PBEsol run on TiCoCuNi (space group F-43m) finished: near-Fermi-level density of states (DOS, window half-width ≈ 0.2 eV) = 0.939 states/eV per atom, average vF = 2.000 10⁵ m/s
r2SCAN run on CaCrCoC2 (space group I-4m2) finished: near-Fermi-level density of states (DOS, window half-width ≈ 0.2 eV) = 0.369 states/eV per atom, spin polarization near the Fermi level = 10.80 %, G_VRH = 56.13 GPa, Hill-averaged Young's modulus = 144.3 GPa, C11 = 254.3 GPa, C12 = 47.80 GPa
PBEsol run on Rb2LiCdF6 (space group Fm-3m), (001) biaxial strain, ε = -1% finished: near-Fermi-level density of states (DOS, window half-width ≈ 0.2 eV) = 0.735 states/eV per atom, E_strained − E_unstrained = 0.893 meV per atom, average in-plane stress (tensile positive) = -0.700 GPa
r2SCAN run on Pd2Ni2GeTa (space group P4mm) finished: near-Fermi-level density of states (DOS, window half-width ≈ 0.2 eV) = 0.371 states/eV per atom
r2SCAN run on Mg2Pt4B (space group Cmmm) finished: near-Fermi-level density of states (DOS, window half-width ≈ 0.2 eV) = 0.285 states/eV per atom
LDA run on CoNiW2P4 (space group P-3m1) finished: near-Fermi-level density of states (DOS, window half-width ≈ 0.2 eV) = 0.331 states/eV per atom
PBEsol run on V3Zn2 (space group I4/mmm), uniaxial [110] strain of +1.5% finished: near-Fermi-level density of states (DOS, window half-width ≈ 0.2 eV) = 0.741 states/eV per atom, E_strained − E_unstrained = -0.550 meV per atom, uniaxial stress (tension positive) = -1.101 GPa
PBEsol run on SrYMg4Pd2 (space group Amm2) finished: near-Fermi-level density of states (DOS, window half-width ≈ 0.2 eV) = 0.590 states/eV per atom
r2SCAN run on Ag2AuSb4 (space group C2/m), on the lattice of Ag2AuIn4 finished: near-Fermi-level density of states (DOS, window half-width ≈ 0.2 eV) = 0.447 states/eV per atom
vdW-DF-cx run on Sc4CGa2 (space group I4/mmm) finished: near-Fermi-level density of states (DOS, window half-width ≈ 0.2 eV) = 0.469 states/eV per atom
PBEsol run on ordered Sb2Se0.5Te2.5 (space group Imm2), under 1.5 GPa finished: near-Fermi-level density of states (DOS, window half-width ≈ 0.2 eV) = 0.628 states/eV per atom
PBEsol run on Sc3Co2Zn (space group P4/mmm) finished: near-Fermi-level density of states (DOS, window half-width ≈ 0.2 eV) = 0.554 states/eV per atom, spin polarization near the Fermi level = 19.74 %, G_VRH = 50.99 GPa, Hill-averaged Young's modulus = 131.7 GPa, C11 = 174.6 GPa, C12 = 61.68 GPa
PBEsol run on D019 Fe3Ga (space group P63/mmc), +3% (0001) biaxial strain, out-of-plane dimension fixed finished: near-Fermi-level density of states (DOS, window half-width ≈ 0.2 eV) = 0.628 states/eV per atom, spin polarization near the Fermi level = -30.54 %, maximum local spin moment = 2.235 μ_B, magnetocrystalline anisotropy per atom (positive favours an easy axis over an easy plane) = -0.148 meV per atom, magnetocrystalline anisotropy energy density (positive for an easy axis) = -1.933 MJ/m³, M_orb for the most magnetic atomic species = 0.055 μ_B [experimental value: unstrained Fe3Ga (Fm-3m): ordered moment 1.5 μB (for Fe, 298 K, site A)]
r2SCAN run on FePt5 (space group C2/m) (remark: doubtful: the run may have ended in a false, metastable or unconverged electronic or spin state) finished: near-Fermi-level density of states (DOS, window half-width ≈ 0.2 eV) = 1.854 states/eV per atom
HSE06 run on Hf3Ti3CoSeS (space group P-6) finished: near-Fermi-level density of states (DOS, window half-width ≈ 0.2 eV) = 0.386 states/eV per atom
BEEF-vdW run on Cu3AgIn5 (space group I-4m2), [001], [100] shear strain component = +3% finished: near-Fermi-level density of states (DOS, window half-width ≈ 0.2 eV) = 0.326 states/eV per atom
PBEsol run on Ti4NbCo5 (space group P4/mmm), under 8 GPa (remark: doubtful) finished: near-Fermi-level density of states (DOS, window half-width ≈ 0.2 eV) = 1.000 states/eV per atom, maximum local spin moment = 0.648 μ_B
PBEsol+SOC run on ZrAg5 (space group P4/mmm) finished: near-Fermi-level density of states (DOS, window half-width ≈ 0.2 eV) = 0.486 states/eV per atom
r2SCAN run on SrMg2Cd6 (space group Immm) (remark: doubtful) finished: near-Fermi-level density of states (DOS, window half-width ≈ 0.2 eV) = 0.305 states/eV per atom
r2SCAN run on Nb3CrAl2C2 (space group P3m1) finished: near-Fermi-level density of states (DOS, window half-width ≈ 0.2 eV) = 0.387 states/eV per atom
optB88-vdW run on MoPtAl (space group Cmmm) finished: near-Fermi-level density of states (DOS, window half-width ≈ 0.2 eV) = 0.483 states/eV per atom
MS-PBEl run on Cu2InMnSe4 (space group I-42m) finished: near-Fermi-level density of states (DOS, window half-width ≈ 0.2 eV) = 0.322 states/eV per atom, spin polarization near the Fermi level = 98.20 %, maximum local spin moment = 4.075 μ_B
SCAN run on Mg4Li3Ge (space group R-3m) finished: near-Fermi-level density of states (DOS, window half-width ≈ 0.2 eV) = 0.339 states/eV per atom
PBEsol run on Ni2CuIn2 (space group P-3m1), (0001) biaxial strain, ε = -1.5% finished: near-Fermi-level density of states (DOS, window half-width ≈ 0.2 eV) = 0.580 states/eV per atom, E_strained − E_unstrained = 5.112 meV per atom, average in-plane stress (tensile positive) = -3.375 GPa